First-principles data

With PBEsol+D3(BJ), we obtain for chalcopyrite ZnGeAs2 [I-42d] (-1% uniaxial strain along [100]) an energy difference ΔE with respect to the unstrained lattice of 0.508 meV atom⁻¹ and a uniaxial stress (tension positive) of -0.722 GPa.
With LDA, we obtain for Y2PdAg [P4/mmm] (-1% biaxial strain in the (110) plane) an energy difference ΔE with respect to the unstrained lattice of 1.853 meV atom⁻¹ and a direction-averaged in-plane stress σ_ip (positive for tension) of -1.372 GPa.
Calculations on calcium niobium oxide (CaNb2O6) [C2/m, #12] (under biaxial strain of -1% in the (001) plane) with MACE-MPA-0 (machine-learned potential) yield an energy difference ΔE with respect to the unstrained lattice of 1.782 meV atom⁻¹ and a direction-averaged in-plane stress σ_ip (positive for tension) of -1.988 GPa.
With PET-OMat-S (machine-learned potential), we obtain for RbYS2 [P63/mmc] (+2.25% biaxial strain in the (10-10) plane, other dimensions held) an energy difference ΔE with respect to the unstrained lattice of 8.172 meV atom⁻¹ and a direction-averaged in-plane stress σ_ip (positive for tension) of 2.003 GPa.
With r²SCAN, we obtain for potassium lanthanum niobium oxide (KLa2NbO6) [C2/m, #12] (under biaxial strain of +1% in the (001) plane) an energy difference ΔE with respect to the unstrained lattice of 1.951 meV atom⁻¹ and a direction-averaged in-plane stress σ_ip (positive for tension) of 1.938 GPa.
Calculations on full-Heusler NbFe2Al [Fm-3m] (+2% biaxial strain in the (110) plane) with vdW-DF yield an energy difference ΔE with respect to the unstrained lattice of 12.03 meV atom⁻¹ and a direction-averaged in-plane stress σ_ip (positive for tension) of 6.925 GPa.
Calculations on Ga3AlP2As2 [R3m, #160] (under biaxial strain of +3% in the (11-20) plane) with GGA-PBEsol yield an energy difference ΔE with respect to the unstrained lattice of 19.16 meV atom⁻¹ and a direction-averaged in-plane stress σ_ip (positive for tension) of 4.604 GPa.
Calculations on potassium vanadium oxide (K3VO4) [I-42m, #121] (under biaxial strain of +1% in the (001) plane) with GGA-PBEsol yield an energy difference ΔE with respect to the unstrained lattice of 0.398 meV atom⁻¹ and a direction-averaged in-plane stress σ_ip (positive for tension) of 0.314 GPa.
With Stillinger-Weber (force field), we obtain for HgZn3S2Se2 [Pm, #6] (+2% axial strain in the [100] direction) an energy difference ΔE with respect to the unstrained lattice of 2.677 meV atom⁻¹ and a uniaxial stress (tension positive) of 1.927 GPa.
Calculations on GeSi2 [I-4m2, #119] (under biaxial strain of -3% in the (001) plane) with LDA yield an energy difference ΔE with respect to the unstrained lattice of 19.85 meV atom⁻¹ and a direction-averaged in-plane stress σ_ip (positive for tension) of -5.333 GPa.
Calculations on Al2Se5 [I4/m] (-0.5% biaxial strain in the (001) plane) with PBEsol+D3(BJ)-ATM yield an energy difference ΔE with respect to the unstrained lattice of 0.287 meV atom⁻¹ and a direction-averaged in-plane stress σ_ip (positive for tension) of -0.422 GPa.
With PET-OMat-S (machine-learned potential), we obtain for copper chromium oxide (CuCrO2) [Cmcm, #63] (+1.5% axial strain in the [100] direction) (remark: doubtful) an energy difference ΔE with respect to the unstrained lattice of 1.417 meV atom⁻¹ and a uniaxial stress (tension positive) of 2.655 GPa.